orthorhombic Au4 Cu3 Ni1 Sn4 (Pmmm), Sn_i^{×} defect, 24-atom cell, from the pure elements
functional: DFT (PBEsol)
remark: doubtful: a label or description may not fit the structure that was computed
ΔE_f: 2.12 eV

tetragonal Al2 La5 Sn1 (I4/mcm), Al_Sn^{×} defect, 32-atom cell, from the pure elements
functional: r2SCAN+SOC
ΔE_f: 1.53 eV

Zr2TaSe5Te (P1), neutral Ta vacancy, 36-atom cell, from the pure elements
functional: rVV10
ΔE_f: 2.27 eV

rhombohedral Cs1 La1 Te2 (R-3m), V_Cs^{×} defect, 28-atom cell, from the pure elements
functional: PET-OMat-S (machine-learned potential)
ΔE_f: 2.46 eV

tetragonal Ag5 Cu1 (P4/mmm), V_Ag^{×} defect (site 3 of 3), 24-atom cell, Cu-rich
functional: r2SCAN meta-GGA
ΔE_f: 0.98 eV

monoclinic Ge4 Si5 Sn3 (Pm), V_Si^{×} defect (site 4 of 5), 24-atom cell, from the pure elements
functional: r2SCAN meta-GGA
ΔE_f: 1.89 eV

tetragonal Ag1 Al6 (I4/mmm), V_Al^{×} defect (site 3 of 3), 35-atom cell, Ag-rich
functional: HSE06 hybrid DFT
remark: doubtful: it includes the strain energy of another functional's geometry
ΔE_f: 0.58 eV

rhombohedral Ag1 Cl6 Na2 Sb1 (R3), O_i^{×} defect, 40-atom cell, from the pure elements
functional: r2SCAN+D4
ΔE_f: 0.82 eV

monoclinic Al3 As3 In1 Sb1 (C2), As_Al^{×} defect (next to 2 As and 2 Sb), 48-atom cell, from the pure elements
functional: rev-vdW-DF2
remark: doubtful: it includes the strain energy of another functional's geometry
ΔE_f: 2.01 eV

Cd2HgZn5S8 (P1), neutral Zn vacancy (site 1 of 5), 32-atom cell, from the pure elements
functional: HSE06 hybrid DFT
remark: doubtful: it includes the strain energy of another functional's geometry
ΔE_f: 5.34 eV

tetragonal Al2 In2 P1 Sb3 (P-4m2), Sb_P^{×} defect, 32-atom cell, from the pure elements
functional: DFT (PBEsol)
ΔE_f: 0.21 eV

hexagonal Ge1 O8 Sn6 (P63mc), V_O^{×} defect (site 1 of 4), 30-atom cell, from the pure elements
functional: r2SCAN meta-GGA
ΔE_f: 3.98 eV

trigonal Al1 Ga7 Se7 Te1 (P3m1), V_Se^{×} defect (site 6 of 7), 48-atom cell, from the pure elements
functional: rVV10
ΔE_f: 2.69 eV

Ru2RhNi2Al5 (P4mm), neutral Ru vacancy (8-fold site), 40-atom cell, from the pure elements
functional: DFT (PBEsol)
ΔE_f: 1.40 eV

monoclinic Ge9 Si5 (Cm), Si_i^{×} defect, 42-atom cell, Si-rich
functional: mBEEF
remark: doubtful: it includes the strain energy of another functional's geometry
ΔE_f: 4.84 eV

In2PbF4, neutral Pb-on-In antisite in a sheet, 28-atom cell, from the pure elements
functional: HSE06 hybrid DFT
remark: doubtful: it includes the strain energy of another functional's geometry
ΔE_f: 1.65 eV

orthorhombic Ag1 Se1 Te1 Y1 (Cmm2), Te_Se^{×} defect, 32-atom cell, from the pure elements
functional: HSE06 hybrid DFT
remark: doubtful: it includes the strain energy of another functional's geometry
ΔE_f: 0.66 eV

CaCu2GaGe (Imm2), neutral Cu-on-Ge antisite, 25-atom cell, from the pure elements
functional: optB86b-vdW
remark: doubtful: it includes the strain energy of another functional's geometry
ΔE_f: 0.97 eV

NiCuAl3 (R3m), neutral Cu-on-Ni antisite, 35-atom cell, from the pure elements
functional: DFT (PBEsol)
ΔE_f: 0.62 eV

monoclinic Ag1 Ga1 O8 Se2 (C2/m), V_Ga^{×} defect, 48-atom cell, from the pure elements
functional: DFT-LDA
remark: doubtful: it includes the strain energy of another functional's geometry
ΔE_f: 7.17 eV

trigonal Nb1 Se5 Te3 W3 (P3m1), W_i^{×} defect, 36-atom cell, from the pure elements
functional: PET-OMAD-S (machine-learned potential)
remark: doubtful: it includes the strain energy of another functional's geometry
ΔE_f: 3.46 eV

Sc1 Te3, V_Te^{×} defect (6-fold site) in a sheet, 32-atom cell, Sc-rich
functional: HSE06 hybrid DFT
remark: doubtful: it includes the strain energy of another functional's geometry
ΔE_f: -0.88 eV

tetragonal Ge2 Hf1 Ta2 Zr1 (I4mm), Zr_Ta^{×} defect, 30-atom cell, from the pure elements
functional: BEEF-vdW
remark: doubtful: it includes the strain energy of another functional's geometry
ΔE_f: 0.16 eV

tetragonal Br5 I1 Mo1 Rb2 (I4mm), I_Br^{×} defect (5-fold site), 36-atom cell, from the pure elements
functional: r2SCAN+rVV10
ΔE_f: 0.49 eV